Computed values

formula  space group  case  method  computed band gap [eV]
monoclinic PbCdSn2SeS3  Cm  -  CAM-B3LYP  3.07
CoPt2Ni2Si4  -  (11-20) thin film, thickness: approx. 8 Å  N12  0.00
tetragonal VW3Cr4  P4/mmm  -  DFT-HSE06  0.00
monoclinic niobium diphosphide (NbP2)  C2/m  (010) surface, 6.5 Å thin film  DFT-PBEsol  0.00
Ca4Mg  I4/m  -  rev-vdW-DF2  0.00
tetragonal Au4Ag4Sn(110) slab  I4/mmm  18.9 Å thin film  HSE12s  0.00
rhombohedral cesium hexafluoroaurate (CsAuF6)  R-3  (11-20) surface, 8.0 Å thin film  DFT-HSE06  4.78
tetragonal AgZnTe2  I-42d  -  DFT-HSE06  0.00